Q: What does r2SCAN on HSE06 geometries give for a vacant Al site in alpha-Al2O3 (charge +1, spin 1, about C1 symmetry, nucleus: Al with 6 O at 1.82 to 1.98 Å, 1.93 Å from the atom with the most spin) (remark: the state is in doubt; the isotropic part lacks core polarization)?
A: The ²⁷Al isotropic hyperfine coupling constant is -10.9 MHz and the axial hyperfine coupling constant b of ²⁷Al with A∥ = a + 2b is 0.54 MHz.